Calculated properties

orthopyroxene MgGeO<sub>3</sub>, (001) biaxial strain, ε = -2.25% / MVS / electron band mass 0.40 m_e
gamma-MoC (space group #187), +2% uniaxial deformation along [1-100], cell otherwise fixed / DFT-HSE06 / calculated band-gap energy 0.0 eV; vs observed: unstrained MoC (NaCl type, Fm-3m): band gap = 0 eV (a metal, no gap)
Rn (space group #194) / r2SCAN+rVV10 / atomic volume 63 Å3/atom
RbCu2Zn2As3 (space group P-4m2) / DFT-PBEsol / E<sub>form</sub> -0.2 eV per atom
SnGe3 (space group I-42d) / DFT-r2SCAN / E<sub>form</sub> 0.0 eV per atom
AlGaHg<sub>2</sub>Cl<sub>4</sub> (space group #8) / DFT-HSE06 / calculated smallest valence-to-conduction band gap at the same k-point 1.534 eV / m<sub>h</sub>* (harmonic average over directions) 0.169 m_e
CsMg3ZnPAs2 (space group Pmm2), -1% biaxial strain in the (010) plane / DFT-r2SCAN / maximum distance from Zn to its first-shell neighbors 3.174 Å / relative change in the (010) interplanar spacing 0.364 %
VTaMo<sub>2</sub>Se<sub>8</sub> (space group #25) / rVV10 / DOS within ~0.4 eV of E<sub>F</sub> 0.574 states/eV per atom / spin polarization near E<sub>F</sub> -7.00 % / maximum local spin moment 0.543 Bohr magnetons
Co<sub>3</sub>Ir<sub>3</sub>W<sub>2</sub> (space group #187) / DFT-PBEsol / E<sub>form</sub> -0.2 eV per atom
SnKH (space group #11) / BEEF-vdW / B<sub>0</sub> 14 GPa
GaCo<sub>3</sub>Ni<sub>2</sub> (space group #65) / PET-OMat-S (machine-learned potential) / polycrystalline shear modulus in the Voigt-Reuss-Hill approximation 67.59 GPa / Young's modulus (Voigt–Reuss–Hill average) 179.5 GPa / Poisson's ratio (Hill) 0.328 / v<sub>L</sub> (polycrystal) 5.446 km s⁻¹ / isotropic aggregate V<sub>S</sub> 2.756 km s⁻¹ / elastic-constant Debye temperature T<sub>D</sub> 409.7 K
Y<sub>2</sub>Si<sub>2</sub>Se<sub>7</sub> (space group #12) / DFT-r2SCAN / average first-shell bond length around the Se site 2.265 Å